Computed values

A surface Pt atom (bonded to H and 9 Pt; level with the adsorbate-free surface's top heavy atom; one of 5 alike) beside reacted SiH4 (split into SiH (on Pt) and 3 × H (on Pt)) on adsorbate-free Pt (111) facet (coverage 0.94 per nm²) was studied in PBEsol ΔSCF on r2SCAN+rVV10 geometries (remark: its lab check passed, but had no case like this; other products may be lower), where its Pt 4f7/2 core-level binding energy relative to EF (calibrated against one experimental peak) equals 70.89 eV and its Pt 4f7/2 binding energy shift relative to the substrate peak equals -0.18 eV.
A Pt atom (bonded to 4 C, and to 2 Ge of the surface) of intact adsorbed Pt(MeCp)Me3 on bare Ge(100), with buckled dimers (p(2×2)) (coverage 0.78 per nm²) was studied in HSE06 ΔSCF on r2SCAN+rVV10 geometries (remark: its lab check passed, but had no case like this; partly dissociated, with a bond stretched by over 18%; its calibration, in a metal, may not carry over; at best metastable, as a reacted form is lower; less sure for a transition metal in a compound), where its Pt 4f7/2 core-level binding energy (CLBE, from the surface's pre-adsorption vacuum level, aligned to one measured peak) equals 77.65 eV.
A Pt atom (in C8H13Pt; bonded to 7 C, and to Al of the surface) of the adsorbed product of the step Pt(MeCp)Me3 → Pt(MeCp)Me2* + Me* on bare Al(111) (coverage 0.91 per nm²) was studied in r2SCAN ΔSCF on r2SCAN+rVV10 geometries (remark: its lab check passed, but had no case like this; its calibration, in a metal, may not carry over; the product may have lower forms; less sure for a transition metal in a compound), where its Pt 4f7/2 core-level binding energy relative to EF (calibrated against one experimental peak) equals 72.86 eV.